SevenNet-l3i5 (machine-learned potential) predicts that Ba2Ag (P-3m1) has a modulus of rigidity (Hill average) of 6.12 GPa, an E_VRH of 17.52 GPa, a single-crystal elastic constant C11 of 51.95 GPa, a single-crystal elastic constant C12 of 39.32 GPa, a single-crystal elastic constant C13 of 55.90 GPa and a single-crystal elastic constant C33 of 74.19 GPa.
PBEsol gives Sn substituting for Bi in Cu3BiSe4 (I-42m) (1 in 4) a ΔE_sub of -0.83 eV.
GW (G0W0@r2SCAN) predicts that MgAlGaO4 (Imma) has a calculated band-gap energy of 6.70 eV.
r²SCAN gives the (100) facet of PtPdZn4 (C2/m) (16.2 Å slab) a surface energy of 1.03 J/m2.
HSE06 predicts that a neutral Ge vacancy (site 1 of 4) in Y4Ge7 (P21) (44-atom cell) has a calculated occupied-unoccupied gap of 0.000 eV.
HSE06 gives ordered In0.5Al0.5P0.5As0.5 (Cm) a calculated smallest valence-to-conduction band gap at the same k-point of 1.935 eV.
PBE0 gives a neutral Al vacancy defect (VAl) in FeAlF6 (R-3) (32-atom supercell) a calculated largest eigenvalue gap in the neighborhood of the Fermi level of 4.350 eV, a calculated occupied-unoccupied gap of 4.350 eV, a total magnetic moment per cell of 17 μ_B and a highest spin moment of any atom of 4.309 μ_B.
LDA predicts that a neutral O interstitial in CoPdO3 (R-3) (40-atom cell, from the pure elements) (remark: doubtful: it includes the strain energy of another functional's geometry) has a ΔEf of 1.57 eV.